the gas-phase dissociative electron attachment e⁻ + Ta(OH)3 → Ta(OH)2⁻ + OH was studied in CCSD(T)//ωB97X-D3(BJ) (remark: not checked against measurements), where its Eth (thermochemical, 0 K) equals 4.79 eV.

Within r2SCAN-D4//ωB97X-D3(BJ), the gas-phase dissociative electron attachment e⁻ + SiMe3(NHSiMe3) → SiMe2(NHSiMe3) + CH3⁻ (remark: not checked against measurements) is found to have an Eth (thermochemical, 0 K) of 3.73 eV.

arsenic-doped 2H-WS₂ (P63/mmc) at a doping concentration of 2.3×10²¹ cm⁻³ (6.25% of S sites) (bulk layered structure, periodically repeated neutral impurities, r2SCAN+rVV10 lattice of the pure host, spin-orbit coupling not included) was studied in TASK on r2SCAN+rVV10 geometries (remark: the same calculation in HSE06 missed its lab check), where its calculated energy gap change of the dopant-free host with an equal number of holes in a homogeneous neutralizing background equals 0.011 eV, its conductivity effective mass of the undoped host with an equal hole concentration in jellium equals 0.839 m₀ and its bare plasma frequency ωp of the pristine host at equal hole density in a uniform neutralising background equals 1.94 eV.

An O atom (bonded to 2 In and 1 Ga at 1.87 to 2.20 Å) in non-crystalline InGaZnO₄ (no defects, quench #8) was studied in r2SCAN with semicore states (remark: such values missed their lab check; a learned potential made the glass), where its C_Q (e²qQ/h) of ¹⁷O equals 4.05 MHz.

Within B3LYP-D4/C-PCM with 12 explicit outer waters, [Si(H₃SiO₄)₂(OH)₂] in water (tetrahedral, singlet, ligand bound by 2 O, protonated at O ×6; ligand, in any protonation state: silicate) is found to have a Si–O(ligand) distance (mean) of 1.632 Å, a d_avg(Si–OH) of 1.626 Å, a number of hydrogen bonds donated to outer-sphere water molecules of 6 and a number of hydrogen bonds accepted from outer-sphere water molecules of 5.

a single molybdenum adatom on copper (100) subjected to 1.5% in-plane biaxial compression was studied in r2SCAN+rVV10 (remark: not checked against measurements), where its adatom migration barrier for hopping in the most favorable direction equals 0.398 eV.

Within ωB97M-V//ωB97X-D3(BJ), the gas-phase dissociation SnH3(SMe)⁻ → SnH2(SMe) + H⁻ (remark: not checked against measurements) is found to have a ΔE_diss(0 K) of 2.50 eV.

the gas-phase dissociative ionization e⁻ + GaCl2(NHtBu) → GaCl2⁺ + NHtBu + 2 e⁻ was studied in ωB97M-V//ωB97X-D3(BJ) (remark: not checked against measurements), where its Eth (thermochemical, 0 K) equals 11.58 eV.

The reaction O-H* + Mo(cht)(CO)3 → O-Mo(CO)3(cht·H)* (Mo(cht)(CO)3 = tricarbonyl(cycloheptatriene)molybdenum) at a full inhibitor layer of acetic acid (bound by AcOH + OH* → C2H3O2* + H2O; 3.4 per nm²), less one molecule per cell, on non-crystalline SiO₂ with 4.1 surface OH groups per square nanometer (1.45 nm² surface unit cell, gas-phase pressure of 10 Pa) was studied in transition-state theory on rev-vdW-DF2//r2SCAN+rVV10 (remark: not checked against measurements; one patch of a glass that a learned potential made; the product can fall back, so it assumes a further step that takes 1 s; the slab has a lower form; with estimated vibrations), where its common logarithm of the net per-site reaction rate in s⁻¹ at 150 °C, competition from other reactions ignored equals -11.9, its common logarithm of the net per-site reaction rate in s⁻¹ at 250 °C, competition from other reactions ignored equals -12.4 and its common logarithm of the net per-site reaction rate in s⁻¹ at 350 °C, competition from other reactions ignored equals -12.6.

an N dangling bond (backed by three Ga) near the interface of SiO2 on the polar faces of GaN (1.1 Å into the GaN from interface 2, the N face, (000-1), of GaN against SiO2) was studied in TASK (remark: one site in one model; the same calculation in HSE06 failed its lab check on Si and SiC), where its thermodynamic charge transition level ε(0/-1) referenced to the GaN valence band maximum equals 1.20 eV.

Al-doped polar orthorhombic (Pca2_1) HfO₂ with Al on 6.25% of cation sites, compensating vacancies on 1.56% and uncompensated vacancies on 1.56% of the O sites (unstressed, one Hf₃₀Al₂O₆₂ SQS, uniform polarization inversion, polar → tetragonal → reversed polar) was studied in r2SCAN+rVV10 (remark: the tetragonal structure is distorted), where its average anion displacement relative to the cations equals 0.515 Å and its path-averaged effective charge of an anion equals -2.10 e.

Within r²SCAN, hexagonal molybdenum monophosphide (P6̄m2, no. 187) (WC structure, under uniaxial tensile stress along [101̄0]) is found to have a minimum eigenvalue of the acoustic tensor at 17.5% tensile strain of 16.5 GPa.

the reaction H₂O₂ + [SiH₂(OH)(BH₃)]⁻ → H₂O + [SiH₂(OH)(OBH₃)]⁻ in aqueous solution (in pure water, 1 M undissociated molecules, continuum solvation only) was studied in DLPNO-CCSD(T)/CBS//B3LYP-D4 plus ωB97M-V/SMD solvation (remark: checked against only a few measurements), where its Gibbs free energy of reaction at 25 °C equals -489.1 kJ/mol.

An O atom (bonded to 4 Al at 1.81 to 2.03 Å; 3.6 Å into the amorphous Al2O3 from the interface) in a stack of SnO(001) capped with amorphous Al₂O₃ was studied in PBEsol ΔSCF on HSE06+D3(BJ) geometries (remark: atoms' shifts narrowly missed their lab check; one small model of the interface; includes this model's interface dipole), where its O 1s CLS vs. mean BE inside SnO equals 2.23 eV, its O 1s BE shift due to initial-state effects, relative to the average BE inside the SnO equals 0.43 eV and its screening contribution to the O 1s binding energy shift relative to the average in the SnO interior equals 1.80 eV.

an intermediate of the gas-phase reaction HfCpCl3 + Si(NH2)4 → Hf(NH2)Cl3 + Si(NH2)3(cyclo[CHCHCHCHCH]) (singlet, with both the old and the new bonds; second reactant: a molecular model of an amino group; surface modeled: silicon nitride) was studied in PBE0-D3(BJ)//ωB97X-D3(BJ) (remark: not checked against measurements), where its H_rel (298 K, separated reactants as zero) equals 62.7 kJ/mol.

(Sr, Ta)-codoped t-ZrO₂ (P42/nmc) with dopants on 3.12% and 6.25% of cation sites, respectively (cell and ions relaxed to zero stress, single Zr₂₉Ta₂SrO₆₄ SQS cell) was studied in PBEsol (remark: not checked against measurements), where its average high-frequency dielectric constant ε∞ equals 5.57.

CoH(PF₃)₄ adsorbed on the Al/Co termination of CoAl(110) was studied in optB88-vdW//rev-vdW-DF2 (remark: the same calculation in rev-vdW-DF2 missed its lab check on binding energies), where its ΔG_ads (harmonic approximation, 200 °C, 10 Pa) equals 0.65 eV, its ΔG_ads (harmonic approximation, 300 °C, 10 Pa) equals 0.92 eV and its ΔG_ads (harmonic approximation, 400 °C, 10 Pa) equals 1.19 eV.

the dissociation of adsorbed Si₃H₈ into adsorbed SiH₃SiH₂ and SiH₃ on Si-terminated C49 TiSi₂(021) (lattice parameters a < c < b) was studied in harmonic transition-state theory on optB88-vdW//rev-vdW-DF2 (remark: the same calculation in rev-vdW-DF2 missed its lab check on barriers; an adsorbate has partly split; further bonds break past the saddle), where its base-10 logarithm of the forward reaction rate constant in s⁻¹ at 200 °C equals 11.3, its base-10 logarithm of the forward reaction rate constant in s⁻¹ at 300 °C equals 11.6 and its base-10 logarithm of the forward reaction rate constant in s⁻¹ at 400 °C equals 11.8.

Tetrakis(dimethylamido)hafnium adsorbed on a full inhibitor layer of 3-hexyne (bound by hexyne → C6H9* + ½ H2; 3.4 per nm²), less one molecule per cell, on clean W(110) surface (A = 1.48 nm² per cell) was studied in optB88-vdW//r2SCAN+rVV10 (remark: not checked against measurements), where its E_ads of the molecule (negative = bound) equals -1.06 eV.

Within LDA, Ba-doped SrTiO₃ perovskite (1 Ba replacing Sr per 4 f.u.) ((001) film clamped to the lattice of SrMoO3, space group Pm, pseudocubic axes a ≤ b, single domain at 0 K and fixed strain) (remark: the same calculation in r2SCAN+rVV10 missed its lab check; for one orientation of the dopants; the cell is polar, so this may be a frozen ferroelectric's response; omits the quantum motion that keeps real SrTiO3 non-polar) is found to have a large-signal εr (E ⊥ film plane, ±1 MV/cm) of 141, a change in out-of-plane polarization from 0 to 1 MV/cm of 12.39 μC/cm² and a stored energy density at an out-of-plane field of 1 MV/cm of 5.63 J/cm³.

Within transition-state theory with Eckart tunneling on PBE0-D3(BJ)//ωB97X-D3(BJ), the gas-phase protolysis MoO2Br2 + HN(CH3)2 → MoO2(N(CH3)2)Br + HBr (remark: the same calculation in ωB97M-V missed its lab check on rates) is found to have a log10 of the bimolecular rate constant in cm³/(molecule·s) at 100 °C (high-pressure limit) of -18.4, a log10 of the bimolecular rate constant in cm³/(molecule·s) at 200 °C (high-pressure limit) of -17.6, a log10 of the bimolecular rate constant in cm³/(molecule·s) at 300 °C (high-pressure limit) of -17.0 and a log10 of the bimolecular rate constant in cm³/(molecule·s) at 400 °C (high-pressure limit) of -16.6.

near-interface regular oxygen atom, a-SiO₂ on a-InGaZnO₄, model no. 2 (3.0 Å into the amorphous SiO2 from interface 2, total charge +1, reaction: O-H → H on another O, sought towards the channel's middle) was studied in r²SCAN (remark: one path at one site in one model; only H's modes are counted; not checked against measurements), where its ZPE(TS) − ZPE(initial state), H isotope equals -0.146 eV, its zero-point energy correction to the forward activation energy, with deuterium equals -0.103 eV, its ΔZPE‡_rev (H) equals -0.136 eV, its ΔZPE of the reverse barrier with deuterium equals -0.096 eV, its zero-point vibrational energy (ZPVE) correction to the energy of reaction, with H equals -0.010 eV and its ZPE(final state) − ZPE(initial state), D isotope equals -0.007 eV.

Within ωB97M-V/C-PCM//B3LYP-D4 with no outer waters, the binding of Cl⁻ to [MnCl₂(H₂O)₄] in water to give [MnCl₃(H₂O)₂]⁻ and 2 H₂O (remark: the same calculation in ωB97M-V/SMD missed its lab check) is found to have a common logarithm of the equilibrium binding constant at 25 °C of 3.0.

Within r2SCAN on r2SCAN+rVV10 geometries, a C atom (bonded to O and W; one of 4 alike) of intact adsorbed W(CO)6 on NiAl(110) (clean surface) (adsorption density 1.08 nm⁻²) (remark: at best metastable, as a reacted form is lower) is found to have an initial-state Bader charge of C (no core hole) of 0.80 e, a Bader charge of C with the core hole (hole charge included) of 0.15 e, an adsorbate's uptake of Bader electrons in response to core ionisation (overstates the charge transfer) of 0.99 and a max–min spread in initial-state C 1s chemical shifts among like atoms of 0.15 eV.

Within transition-state theory on optB88-vdW//r2SCAN+rVV10, tetrakis(dimethylamido)hafnium adsorbed on a full inhibitor layer of methanesulfonic acid (bound by MeSO3H → CH3SO3* + ½ H2; 5.7 per nm²), less one molecule per cell, on clean Ru(0001) surface (1.57 nm² surface unit cell, gas-phase pressure of 10 Pa) (remark: not checked against measurements; the inhibitors move aside, over an unknown barrier; with estimated vibrations) is found to have a lg θeq for molecular adsorption at 250 °C, with no reactions considered of -3.6.

An O atom (of a hydroxyl; neighbours Zn at 1.99 Å (which has 4 O), Zn at 2.00 Å (4 O), Zn at 2.08 Å (4 O); H at 0.977 Å; 0.98 Å from the defect) at interstitial H (charge +1; as a hydroxyl; nearest metals Zn at 2.5 Å, Zn at 2.5 Å, Zn at 2.5 Å, Zn at 2.6 Å and Zn at 2.7 Å) in amorphous indium zinc oxide with an atomic In:Zn ratio of 1:5 was studied in r²SCAN (remark: not checked against measurements; a learned potential made the glass; without the cell's charged background, about 0.2 eV higher per unit of positive charge; with the core hole its sign may differ), where its initial-state ΔBE(O 1s) vs. the O mean in the defect-free film equals 1.17 eV and its initial-state O 1s core-level shift (CLS) from the same atom's binding energy in the pristine structure equals 1.91 eV.

An Ag interstitial defect in rutile (titania) was studied in r²SCAN (remark: the guest may have taken a host atom's site), where its dNN(Ag–O) at q = +2 equals 1.99 Å and its dNN(Ag–O) at q = +1 equals 2.08 Å.

Within r2SCAN (VASP), Si_As at the (111) CTB in cubic boron monoarsenide (F4̄3m, no. 216) (rotational twin, charge state -1) is found to have a Bader charge of Si at the site nearest the fault plane of 2.0 e, a minimum Si–B separation for the site nearest the fault plane of 2.034 Å, a Si off-site displacement (site nearest the fault plane) of 0.00 Å, a Bader charge of Si far from the fault of 2.0 e, a d_min(Si–B) far from the fault of 2.033 Å and a Si off-site displacement (far from the fault plane) of 0.00 Å.

Within PBEsol, a pseudomorphic Pt overlayer on clean MgO(100) (remark: the same calculation in r2SCAN+rVV10 missed its lab check on wetting; the program warned about an electronic state) is found to have a binding energy per atom of the first monolayer relative to free atoms (positive = bound) of 4.15 eV.

The reaction In* + TiCl4(g) → [1 Ti in In's place, with 1 Cl adsorbed]* + InCl3(g) at a top In atom (originally bonded to 5 O) on bare bixbyite In2O3(111) (1.78 nm² cell) was studied in ωB97M-V//r2SCAN+rVV10 (remark: not checked against measurements), where its reaction energy of the conversion equals -2.12 eV.

Within optB88-vdW//rev-vdW-DF2, the reaction CH3OH* → CH3* + OH* on Al-terminated θ-CuAl2(001) (remark: not checked against measurements) is found to have a ΔE of reaction with adsorbates at infinite separation of -1.78 eV.

Within HSE06-D3(BJ)//r2SCAN+rVV10, the reaction N-H* + SiMe3(NMe2) → N-SiMe3* + HNMe2 (SiMe3(NMe2) = (dimethylamino)trimethylsilane) on aminated m-HfO₂(001) with 3.8 bridging NH₂/nm² and 3.8 bridging OH/nm² (A = 1.06 nm² per cell) (remark: not checked against measurements; the slab has a lower form) is found to have an adsorbed-product state energy with respect to the isolated reactants of -0.92 eV, a ΔEr for non-interacting reactants going to non-interacting products of -0.46 eV and an energy of desorption of the volatile product of 0.46 eV.